Hg$_{3}$K$_{3}$Rb$_{3}$TeSe$_{2}$ [Imm2] was studied in PBEsol+D3 (remark: doubtful: it includes the strain energy of another functional's geometry), where its formation enthalpy equals -0.73 eV per atom.